HfZr2TaSe8 [P2/m], Sb substituting for Se (site 3 of 4), 1 in 16 by rVV10 (remark: doubtful) → substitution energy 1.6 eV